Calculated properties

Mo(110) (clean) vs. a-HfO₂ (6.7 F per nm²), initial uptake of MoOCl4 with no inhibitor, precursor supplied at 10 Pa by transition-state theory on r²SCAN+rVV10 (no better than guessing on published processes) (remark: this method missed its lab check on sticking probabilities; first steps on ideal surfaces, not a film's selectivity; one patch of a glass that a learned potential made; the limits are for a further step that takes 1 s or no time; the slab has a lower form; this approach missed its lab check on selectivity; uptake on Mo(110) may be too high; uptake on fluorinated HfO2 may be too low) -> lower bound of the common logarithm of the ratio of the uptake rate on Mo(110) to that on fluorinated HfO₂ at 400 °C 0.5, lower bound of the common logarithm of the ratio of the uptake rate on Mo(110) to that on fluorinated HfO₂ at 550 °C 1.1, upper limit of log10 of the precursor uptake rate on Mo(110) divided by that on the fluorinated HfO₂ surface at 400 °C 3.0, upper limit of log10 of the precursor uptake rate on Mo(110) divided by that on the fluorinated HfO₂ surface at 550 °C 5.4